Simulation summary

compound  space group  case  method  total magnetic moment per atom [Bohr magnetons per atom]
Ru4Mn2MoZr  R-3m  (0001)-plane biaxial strain: +1.5%  GGA-PBEsol  1.00
Zr4VCr2N7  C2/m  on the lattice of Nb4VCr2N7  GGA-PBEsol  0.30
Mn4Ga3Al  Pmmm  -  rev-vdW-DF2  1.17
MnZn2SiO5  P4/nmm  -  PBE+U  0.56
CuCo  P6_3/mmc  uniaxially strained by +1.6% along [1-100], zero transverse strain  GGA-PBEsol  0.77
FeNi3B4  Pm  -  optB88-vdW  0.06
FeBr3  R-3  (0001)-plane biaxial strain: +2.4%  LDA+U  0.00
Mn2PBr  R-3m  -  GGA-PBEsol  0.00